First-principles data

## luzonite AlAs4Ga3 (P-43m, No. 215), Sn-for-As substitution (Sn_As), atomically ordered alloy
DFT-HSE06 results
closest tin–gallium distance, charge state +1: 2.59 angstrom
Sn displacement from the ideal lattice site, charge state +1: 0.06 angstrom
closest tin–gallium distance, charge state 0: 2.56 angstrom
Sn displacement from the ideal lattice site, charge state 0: 0.09 angstrom